Formula & Symmetry & System & Functional & Remark & Result \\
\hline
(111) Fe surface & No. 225 & 9.8 Å thick & DFT-PBEsol & doubtful & magnetization M 0.28 Bohr magnetons per atom \\
AlAsSe3 & No. 12 & neutral point defect Ar_{i}, 30 atoms per supercell, pure elements as reference & r2SCAN+D3(BJ) & - & E_f 0.79 eV \\
Ra4TeSH4 & No. 65 & - & DFT-HSE06 & - & Debye temperature derived from elastic moduli 157.9 K \\
plumboselite (Pb3SeO5) & - & freestanding sheet, 1L & rVV10 & - & formation energy per atom -1.06 eV atom⁻¹ \\
PdIrSi2 & No. 11 & - & DFT-HSE06 & - & DOS within ~0.2 eV of E_F 0.141 states/eV per atom \\
TiZrHf2Te8 & - & neutral point defect Vac_{Te} (next to 2 Hf and 1 Ti) in a sheet, 36 atoms per supercell, pure elements as reference & TM & doubtful: it includes the strain energy of another functional's geometry & E_f 2.29 eV \\
AlGa4La & No. 63 & - & DFT-HSE06 & - & DOS within ~0.4 eV of E_F 0.367 states/eV per atom \\
(110) CuAgCo surface & No. 12 & 10.1 Å thick & HSEsol & - & vacuum work function 3.95 eV \\
(001) Rh2SrAs2 surface & No. 14 & 12.6 Å thick & DFT-HSE06 & - & DOS within ~0.2 eV of E_F 0.230 states/eV per atom \\
(10-11) Ca7Ba2 surface & No. 162 & 10.1 Å thick & r2SCAN+D3(BJ) & - & DOS within ~0.2 eV of E_F 1.414 states/eV per atom \\
GaCu2BaS4 & No. 121 & neutral point defect C_{i}, 32 atoms per supercell, pure elements as reference & DFT-r2SCAN & - & E_f 2.74 eV \\
Lu4Te3S4 & No. 12 & - & DFT-r2SCAN & - & cell length a 6.610 Å; lattice parameter b 13.64 Å; cell length c 6.604 Å; crystallographic density D_x 6.951 g/cm³; average nearest-neighbour interatomic distance 2.707 Å; conventional unit-cell parameter β 103.7 degrees \\
ScCu4P2 & R-3m & - & MACE-MPA-0 (machine-learned potential) & - & elastic constant C44 35.56 GPa; ν (Hill average) 0.405; isotropic aggregate V_P 4.833 km/s; transverse acoustic velocity v_T in polycrystalline form 1.931 km/s; Debye temperature derived from elastic moduli 271.2 K \\
Cu5Pt4Ge & No. 2 & - & DFT-PBEsol & - & DOS within ~0.2 eV of E_F 0.321 states/eV per atom; Hill-averaged shear modulus G_H 65.32 GPa; E_Hill 177.7 GPa; ν (Hill average) 0.360; isotropic aggregate V_P 4.498 km/s; transverse acoustic velocity v_T in polycrystalline form 2.103 km/s \\
(10-10) Sn2Al3PtCa3 surface & No. 189 & 18.8 Å thick & r2SCAN+SOC & - & vacuum work function 3.32 eV \\
Ni3AuSb8 & R-3 & - & DFT-r2SCAN & - & DOS within ~0.4 eV of E_F 0.346 states/eV per atom \\
Cu8AgSe6 & No. 148 & point defect S_{Se}, 1/12 substitution & vdW-DF2 & doubtful: it includes the strain energy of another functional's geometry & substitutional energy -0.30 eV \\
3R-GaSe & - & point defect Mg_{Ga} (site 1 of 2), 1/14 substitution & r2SCAN+D3(BJ) & - & substitutional energy 0.07 eV \\
AlHf3CN & No. 164 & - & optB88-vdW & - & DOS within ~0.4 eV of E_F 0.344 states/eV per atom \\
ZrMg14Ca & No. 187 & neutral point defect Ca_{Mg} (next to 2 Ca and 10 Mg), 32 atoms per supercell, pure elements as reference & DFT-r2SCAN & - & E_f 0.49 eV \\
TaZrHf2Si2 & No. 42 & - & DFT-HSE06 & - & computed band-gap energy 0.00 eV \\
CaPd4Ga2Al & R-3m & (10-10) surface, 6.2 Å film & PET-MAD-S 1.6 (machine-learned potential) & - & surface energy γ 1.35 J/m^2 \\
Sr3PdCu & P21/m & (010) surface, 8.3 Å film & DFT-PBEsol & - & surface energy γ 0.69 J/m^2 \\
IrFeO4 & No. 109 & point defect Mn_{Fe}, 1/4 substitution & DFT-HSE06 & doubtful & total magnetization of the cell 0.998 μB; maximum local spin moment 2.949 μB \\